Calculated properties

## KThBr₅ [Cmcm, No. 63]
r²SCAN+rVV10 results
electron density of states mass: 26 m_e
effective density of conduction states at 300 K: 3.3e+21 per cm³
distance to the next conduction band: 0.00 eV
hole mass: 5.0 m_e
hole density of states mass: 8.1 m_e
effective density of valence states at 300 K: 5.7e+20 per cm³